Calculated properties

Pb2HfZrO6 (I4mm, tetragonal) was studied in PBEsol (remark: without LO-TO splitting), where its highest-frequency Γ mode without LO–TO splitting equals 815 cm^-1.

Within PBEsol, ordered Sn0.5Ge0.5O2 (Cmmm, orthorhombic) (under biaxial strain of +2% in the (001) plane, other dimensions fixed) (remark: without LO-TO splitting) is found to have a highest-frequency Γ mode without LO–TO splitting of 724 cm^-1.

Within PET-OMat-S (machine-learned potential), ordered Sc0.5In0.5N (P4/mmm, tetragonal) (uniaxial [110] strain of +3.6%, laterally clamped) (remark: without LO-TO splitting) is found to have a highest-frequency Γ mode without LO–TO splitting of 497 cm^-1.

Sr2RuBiO6 (P4/mmm) was studied in SevenNet-l3i5 (machine-learned potential) (remark: without LO-TO splitting), where its highest-frequency Γ mode without LO–TO splitting equals 670 cm^-1.